Crystal & Symmetry & Theory & ε$_{∞}$ & Ionic part of the relative permittivity & Refraction index & Optical birefringence & Normal-incidence reflectivity from ε$_{∞}$ & Electronic dipole polarizability [Å³ per formula unit] \\
\hline
Mg6Ge2Si & Immm & r²SCAN & 12.9 & 6.69 & 3.60 & 0.004 & 0.319 & 36.8 \\
KBS$_{2}$O$_{8}$ & P4/ncc & r²SCAN & 2.37 & 2.71 & 1.54 & 0.026 & 0.045 & 11.3 \\